DFT results

GGA-PBE gives KLiBi2O6 in R32, #155 (remark: doubtful: it includes the strain energy of another functional's geometry) an energy of mixing from LiBiO3 and KBiO3 in the R-3c structure of 65.58 meV/atom.